Computed values

Compound  Space group  System  Method  Calculated smallest direct gap [eV]  experimental value
GeSi2O6  C222  -0.8% biaxial strain in the (001) plane  HSE06@PBE  6.640  -
tetragonal corrosive sublimate  #137  -  GW (G₀W₀@PBE)  2.932  HgCl2 (Pnma): band gap = 4.4 eV
TiSiO4  Cmmm  on the lattice of GeSiO4  DFT (PBE)  1.036  -
trigonal InBN₂  #156  -  DFT (PBE)  0.841  -